First-principles data

| compound | case | functional | remark | result |
|---|---|---|---|---|
| Si(100)-(2×1) with coadsorbed NH2 and H (one pair per dimer, all NH2 along one edge of the dimer row) | band of the rock of NH2 bonded to Si (4 modes per cell) at the reacting site before the step N-H* + MoO2Cl2 → N-MoO2Cl* + HCl, 1.2 nm² cell | rev-vdW-DF2 | not checked against measurements | infrared intensity (per cell, field normal to the surface) 0.1 km/mol |
| α-cristobalite SiO2(101) slab bearing 4.9 single silanols (≡Si-OH) per square nanometer of surface | band of the bend of OH bonded to Si (mixed with the Si-O stretch of OH bonded to Si; 2 modes per cell) at the reacting site before the step O-SiMe3* + ZnEt2 → O-ZnEt* + SiMe3Et (earlier: SiMe3(NMe2) binds at O-H and loses NMe2 as HNMe2), 1.6 nm² cell | DFT-PBEsol | not checked against measurements; rough, from few k-points | infrared intensity (per cell, summed over both in-plane directions) 160 km/mol |
| Si0.5Ge0.5(100) with every dimer's Si capped by OH and its Ge by H, the OH groups on alternate sides of the row | band of the Si-O stretch of OH bonded to Si (mixed with the bend of OH bonded to Si; motion of the slab's own bonds; the higher in wavenumber of 2 such; 2 modes per cell) at the reacting site before the step O-H* + SiMe3(NMe2) → O-SiMe3* + HNMe2, 1.2 nm² cell | DFT-PBEsol | not checked against measurements; one random arrangement of the alloy | infrared intensity (per cell, field normal to the surface) 1.5 km/mol |
| bare Ru(0001) surface | band of the bend of CH bonded to two C, Pt and Ru (the 7th highest in wavenumber of 8 such; 2 modes per cell) at the reacting site after the step Pt(MeCp)Me3 → C9H15Pt* + H* (Pt(MeCp)Me3 dissociates at a C-H bond of the ring's methyl), 1.0 nm² cell | rev-vdW-DF2 | not checked against measurements; the product may have lower forms | infrared intensity (per cell, field normal to the surface) 2.0 km/mol |
| AlN(10-10) with 1 ML NH2 atop surface Al and 1 ML H atop surface N (one per site) | band of the rock of CH3 bonded to N (mixed with the antisymmetric N-C stretch of CH3 bonded to N; the 3rd highest in wavenumber of 3 such; 6 modes per cell) at the reacting site after the step N-H* + Hf(NMe2)4 → N-Hf(NMe2)3* + HNMe2, 0.9 nm² cell | DFT-PBEsol | not checked against measurements; the product may have lower forms; rough, from few k-points | infrared intensity (per cell, summed over both in-plane directions) 6.0 km/mol |
| bare (001) surface of monoclinic WO3 | band of the antisymmetric Hf-Cl stretch of Cl bonded to Hf (one mode per cell) at the reacting site after the step HfCl4 → HfCl3* + Cl*, 1.1 nm² cell | rev-vdW-DF2 | not checked against measurements; the product may have lower forms | infrared intensity (per cell, field normal to the surface) 11 km/mol |
| GaN(10-10) with 1 ML NH2 atop surface Ga and 1 ML H atop surface N (one per site) | band of the wag of NH2 bonded to Ga (mixed with the Ga-N stretch of NH2 bonded to Ga; the lower in wavenumber of 2 such; one mode per cell) at the reacting site after the step N-H* + HfCl4 → N-HfCl3* + HCl, 1.0 nm² cell | r2SCAN+rVV10 | not checked against measurements; the product may have lower forms; less sure, as it couples to atoms that were held | infrared intensity (per cell, field normal to the surface) 14 km/mol |
| a-InGaZnO4 terminated by OH at an areal density of 6.9 nm⁻² | band of the C-H stretch of CH bonded to two C and O (one mode per cell) at the reacting site after the step O-AlMe(OiPr)* + H2O → O-Al(OH)(OiPr)* + CH4 (earlier: AlMe2(OiPr) monomer binds at O-H and loses Me as CH4), 1.2 nm² cell | DFT-PBEsol | not checked against measurements; one small patch, and a learned potential made the glass; the product may have lower forms | infrared intensity (per cell, field normal to the surface) 0.1 km/mol |